Calculations on the P$_{\mathrm{Si}}$–B$_{\mathrm{Si}}$ pair in α-quartz silicon dioxide (charge -1, spin 1/2, about C1 symmetry, nucleus: O with 1 B at 1.46 Å and 1 Si at 1.59 Å, 3.82 Å from the atom with the most spin) with r²SCAN on HSE06 geometries (remark: this charge is never the stable one; in a test radical the isotropic part was over 25% off the all-electron value) yield an a$_{iso}$(¹⁷O) of -7.34 MHz and a ¹⁷O anisotropic HFCC A$_{aniso}$ (A∥ = A$_{iso}$ + 2A_aniso) of -2.48 MHz.
With r²SCAN on HSE06 geometries, we obtain for the Va$_{\mathrm{O}}$–Va$_{\mathrm{Hf}}$ pair in ferroelectric orthorhombic hafnium dioxide (charge -1, spin 1/2, on the O site with 3 Hf at a mean 2.10 Å, about C1 symmetry, nucleus: O with 3 Hf at 2.06 to 2.21 Å and 1 O at 2.22 Å, 2.22 Å from the atom with the most spin) (remark: this charge is never the stable one; the electron may be partly the host's own; in a test radical the isotropic part was over 25% off the all-electron value) an a$_{iso}$(¹⁷O) of -65.1 MHz and a ¹⁷O anisotropic HFCC A$_{aniso}$ (A∥ = A$_{iso}$ + 2A_aniso) of -47.6 MHz.
Calculations on an Au$_{\mathrm{Ga}}$ center in InGaZnO$_{4}$ (indium gallium zinc oxide) (space group P2/m, no. 10) (Ga and Zn ordered in rows, charge +1, spin 1/2, about Cs symmetry, nucleus: O with 1 Au at 1.98 Å and 3 In at 2.22 to 2.39 Å, 3.1 Å from the atom with the most spin) with DFT-HSE06 yield an a$_{iso}$(¹⁷O) of -2.38 MHz, a ¹⁷O anisotropic HFCC A$_{aniso}$ (A∥ = A$_{iso}$ + 2A_aniso) of -4.13 MHz, a nuclear quadrupole coupling constant of ¹⁷O of -8.10 MHz, a quadrupolar asymmetry parameter η$_{Q}$ of 0.04, a N↑ − N↓ in the atom's Voronoi cell of 0.011 electrons and an integrated p spin density inside the atomic PAW sphere of 0.011 electrons.
Calculations on the Va$_{\mathrm{Al}}$–N$_{\mathrm{O}}$ pair in corundum (aluminium oxide) (charge -1, spin 1/2, about C1 symmetry, nucleus: O with 4 Al at 1.84 to 1.94 Å, 2.42 Å from the atom with the most spin) with r²SCAN on HSE06 geometries (remark: in a test radical the isotropic part was over 25% off the all-electron value) yield an a$_{iso}$(¹⁷O) of -12.9 MHz and a ¹⁷O anisotropic HFCC A$_{aniso}$ (A∥ = A$_{iso}$ + 2A_aniso) of -5.24 MHz.
With DFT-HSE06, we obtain for a Si$_{\mathrm{Zr}}$ center in monoclinic zirconium oxide (charge -1, spin 1/2, about C1 symmetry, nucleus: O with 3 Zr at 2.08 to 2.14 Å, 2.83 Å from the atom with the most spin) an a$_{iso}$(¹⁷O) of -39.3 MHz, a ¹⁷O anisotropic HFCC A$_{aniso}$ (A∥ = A$_{iso}$ + 2A_aniso) of -3.86 MHz, a nuclear quadrupole coupling constant of ¹⁷O of 0.87 MHz, a quadrupolar asymmetry parameter η$_{Q}$ of 0.52, a N↑ − N↓ in the atom's Voronoi cell of 0.047 electrons and a PAW-sphere s spin population of the atom of 0.004 electrons.
Calculations on the Si$_{\mathrm{In}}$–N$_{\mathrm{O}}$ pair in bixbyite indium sesquioxide (charge +1, spin 1/2, on the In site with 6 O at a mean 2.19 Å, about C1 symmetry, nucleus: O with 4 In at 2.16 to 2.18 Å, 2.77 Å from the atom with the most spin) with PBEsol on HSE06 geometries (remark: this charge is never the stable one) yield an a$_{iso}$(¹⁷O) of -6.47 MHz, a ¹⁷O anisotropic HFCC A$_{aniso}$ (A∥ = A$_{iso}$ + 2A_aniso) of -6.36 MHz, a nuclear quadrupole coupling constant of ¹⁷O of 0.78 MHz and a N↑ − N↓ in the atom's Voronoi cell of 0.037 electrons.
Calculations on the Va$_{\mathrm{Zn}}$–Ga$_{\mathrm{Zn}}$ pair in ZnO (zinc(II) oxide) (charge +1, spin 1, about Cs symmetry, nucleus: O with 4 Zn at 1.95 to 1.99 Å, 3.02 Å from the atom with the most spin, mean of 2 alike) with PBEsol on HSE06 geometries yield an a$_{iso}$(¹⁷O) of -0.92 MHz, a ¹⁷O anisotropic HFCC A$_{aniso}$ (A∥ = A$_{iso}$ + 2A_aniso) of -3.68 MHz, a nuclear quadrupole coupling constant of ¹⁷O of -0.56 MHz and a N↑ − N↓ in the atom's Voronoi cell of 0.047 electrons.
With DD-PBE0 on HSE06 geometries, we obtain for a Va$_{\mathrm{O}}$ center in zircon-type ZrSiO$_{4}$ (charge -1, spin 1/2, about Cs symmetry, nucleus: O with 1 Si at 1.68 Å and 2 Zr at 2.16 to 2.21 Å, 4.36 Å from the atom with the most spin) an a$_{iso}$(¹⁷O) of 2.73 MHz, a ¹⁷O anisotropic HFCC A$_{aniso}$ (A∥ = A$_{iso}$ + 2A_aniso) of 0.38 MHz, a nuclear quadrupole coupling constant of ¹⁷O of -2.60 MHz and a N↑ − N↓ in the atom's Voronoi cell of 0.000 electrons.
Calculations on the Va$_{\mathrm{Si}}$–Va$_{\mathrm{N}}$ pair in Si$_{2}$N$_{2}$O (disilicon dinitride oxide) (space group Cmc2$_{1}$, no. 36) (charge 0, spin 1/2, about C1 symmetry, nucleus: O with 2 Si at 1.62 to 1.63 Å, 2.67 Å from the atom with the most spin) with DFT-HSE06 yield an a$_{iso}$(¹⁷O) of -5.81 MHz, a ¹⁷O anisotropic HFCC A$_{aniso}$ (A∥ = A$_{iso}$ + 2A_aniso) of -6.38 MHz, a nuclear quadrupole coupling constant of ¹⁷O of -5.17 MHz, a quadrupolar asymmetry parameter η$_{Q}$ of 0.24, a N↑ − N↓ in the atom's Voronoi cell of 0.034 electrons and a PAW-sphere s spin population of the atom of 0.001 electrons.
With DFT-HSE06, we obtain for the O$_{\mathrm{i}}$–Si$_{\mathrm{Ga}}$ pair in beta-gallia (space group C2/m, no. 12) (charge 0, spin 1/2, on the Ga site with 4 O at a mean 1.84 Å, about C1 symmetry, nucleus: O with 1 Si at 1.70 Å, part of the defect and with the most spin) (remark: this charge is never the stable one) an a$_{iso}$(¹⁷O) of -40.5 MHz, a ¹⁷O anisotropic HFCC A$_{aniso}$ (A∥ = A$_{iso}$ + 2A_aniso) of -113 MHz, a nuclear quadrupole coupling constant of ¹⁷O of -9.21 MHz, a quadrupolar asymmetry parameter η$_{Q}$ of 0.56, a N↑ − N↓ in the atom's Voronoi cell of 0.662 electrons and a PAW-sphere s spin population of the atom of 0.010 electrons.
With PBEsol on HSE06 geometries, we obtain for the H$_{\mathrm{i}}$–F$_{\mathrm{O}}$ pair in HfZrO$_{4}$ (hafnium zirconate) (space group Pc, no. 7) (polar orthorhombic phase, Hf and Zr in alternate (001) planes, charge +1, spin 1/2, on the O site with 1 Hf and 2 Zr at a mean 2.11 Å, about C1 symmetry, nucleus: O with 2 Zr at 2.02 to 2.22 Å and 1 Hf at 2.08 Å, 2.22 Å from the atom with the most spin) (remark: this charge is never the stable one) an a$_{iso}$(¹⁷O) of -4.42 MHz, a ¹⁷O anisotropic HFCC A$_{aniso}$ (A∥ = A$_{iso}$ + 2A_aniso) of -3.05 MHz, a nuclear quadrupole coupling constant of ¹⁷O of 1.22 MHz and a N↑ − N↓ in the atom's Voronoi cell of 0.050 electrons.